Computed values

crystal, space group, system, theory, density of states within about 0.4 eV of the Fermi level [states/eV per atom], energy relative to the unstrained cell [meV/atom], "uniaxial stress, positive in tension [GPa]"
MgTi2O4, Fd-3m, -2.4% uniaxial strain along [111], DFT-PBEsol, 0.571, 3.625, -4.333